DFT results

formula & space group & functional & calculated lowest direct bandgap [eV] & calculated electronic band gap E_g with SOC included [eV] \\
\hline
B2BiLuO6 & R-3 & HSE06 hybrid DFT & 5.41 & 4.36 \\